First-principles data

amorphous InGaZnO4 (cooled at 270 K/ps), In atom (bonded to 5 O at 2.08 to 2.18 Å), defect-free, quenched sample 5; LAK on r2SCAN geometries (remark: such values missed their lab check, which had only other elements; a learned potential made the glass); quadrupole coupling C_Q of ¹¹⁵In: 218 MHz